When Na5CuOTe2 [P4mm] is calculated with DFT (r2SCAN), the ρ is 2.96 g cm⁻³, the energy relative to competing phases is 161 meV atom⁻¹ and the cohesive energy is 2.81 eV atom⁻¹.
We ran DFT (r2SCAN) on Rb2KAlF6 [Fm-3m] and found that its ΔE$_{f}$ is -3.44 eV atom⁻¹.